Calculated properties

With MS2, we obtain for Ta-site Y (Y(Ta)) in orthorhombic lanthanum tantalate (substitution level 1/4) a calculated widest gap near the Fermi level of 3.677 eV and a calculated gap between filled and empty levels of 3.677 eV.
Calculations on orthorhombic SrZrO₃ (SZO) (Pnma) with hybrid DFT (HSE06) yield a calculated widest gap near the Fermi level of 5.322 eV and a calculated gap between filled and empty levels of 5.322 eV.
Calculations on Sr-site Ca (Ca(Sr)) (4-fold site) in orthorhombic SrHfO₃ (strontium hafnate) (Cmcm) (substitution level 1/8) with SOGGA11 yield a calculated widest gap near the Fermi level of 4.206 eV and a calculated gap between filled and empty levels of 4.206 eV. As measured, undoped SrHfO3 (cubic perovskite, Pm-3m) has a band gap of 6.1 eV.
With AK13, we obtain for Al-site Be (Be(Al)) in orthorhombic InGa₂AlAs₄ (Amm2) (substitution level 1/4) a calculated widest gap near the Fermi level of 1.399 eV and a calculated gap between filled and empty levels of 0.000 eV.